Computed values

HSE06 on r²SCAN+rVV10 geometries gives HfO2:Y,F (P21/c monoclinic) with 6.25% cation-site Y and 3.12% anion-site F (stress-free, one quasi-random Hf30Y2O62F2 cell) (remark: not checked against measurements) a total energy difference with respect to the polar Pca2_1 polymorph of -62.2 meV per formula unit.
DFT (r2SCAN) gives non-polar orthorhombic (Pbcn) HfO2 with Ti on 9.38% of the cation sites (stress-free, one quasi-random Hf29Ti3O64 cell) (remark: not checked against measurements) a total energy difference with respect to the polar Pca2_1 polymorph of -7.1 meV per formula unit.
r²SCAN+rVV10 predicts that Ti-doped tetragonal Hf0.5Zr0.5O2 (P42/nmc) with 12.5% of the cation sites substituted (stress-free, one quasi-random Hf14Zr14Ti4O64 cell) (remark: this method missed its lab check; the tetragonal cell is distorted, and is tetragonal only on average) has a total energy difference with respect to the polar Pca2_1 polymorph of 25.5 meV per formula unit.
HSE06 on r²SCAN+rVV10 geometries predicts that Gd-substituted Pbca HfO2 (antipolar orthorhombic), Gd/(all cations) = 6.25%, compensating O vacancy site fraction = 1.56% (stress-free, one quasi-random Hf30Gd2O63 cell) (remark: not checked against measurements) has a total energy difference with respect to the polar Pca2_1 polymorph of -10.0 meV per formula unit.
r²SCAN+rVV10 gives orthorhombic antipolar HfO2 (space group No. 61, Pbca) containing zirconium on 25% of its cation sites (stress-free, one quasi-random Hf24Zr8O64 cell) (remark: not checked against measurements) a total energy difference with respect to the polar Pca2_1 polymorph of -18.3 meV per formula unit.
HSE06 on r²SCAN+rVV10 geometries predicts that ZrO2 in the tetragonal P42/nmc phase with 12.5% gadolinium and 12.5% tantalum substitution on the cation sublattice (stress-free, one quasi-random Zr24Gd4Ta4O64 cell) (remark: the same calculation in r2SCAN+rVV10 missed its lab check) has a total energy difference with respect to the polar Pca2_1 polymorph of -17.0 meV per formula unit.
DFT (LDA) gives m-phase ZrO2 (P21/c) containing gallium at 3.12% and tantalum at 3.12% of all cations (stress-free, one quasi-random Zr30GaTaO64 cell) (remark: not checked against measurements) a total energy difference with respect to the polar Pca2_1 polymorph of -39.6 meV per formula unit.
DFT-PBEsol predicts that HfO2 in the tetragonal P42/nmc phase with 12.5% indium and 12.5% tantalum substitution on the cation sublattice (stress-free, one quasi-random Hf24In4Ta4O64 cell) (remark: the same calculation in r2SCAN+rVV10 missed its lab check; the tetragonal cell is distorted, and is tetragonal only on average) has a total energy difference with respect to the polar Pca2_1 polymorph of 53.5 meV per formula unit.